Calculated properties

CrVO4-type indium orthovanadate, (011)-oriented surface; r²SCAN+rVV10; semilocal electron affinity χ = E_vac − EC 4.80 eV; semi-local DFT ionization potential (IP) 8.37 eV